Computed values

| Crystal | Symmetry | Theory | Interband contribution to ε2 at 3 eV | Interband contribution to ε2 at 5 eV |
|---|---|---|---|---|
| Ti₆NiP₂ | P-62m | r2SCAN | 15 | 7.3 |